Computed values

low-density amorphous InGaZnO₄ (5.24 g/cm³), O atom (bonded to 1 In and 2 Ga; 3.73 Å from the defect) at an O vacancy (charge 0; the missing O was bonded to 1 In, 1 Ga and 2 Zn; nearest metals Ga at 1.5 Å, In at 1.9 Å, Zn at 2.4 Å, Zn at 2.5 Å and Zn at 3.6 Å) by r²SCAN (remark: not checked against measurements; a learned potential made the glass; with the core hole its sign may differ) → initial-state O 1s core-level binding energy shift relative to the O average in the defect-free film 0.07 eV, defect-induced initial-state shift in the O 1s binding energy of the same atom -0.01 eV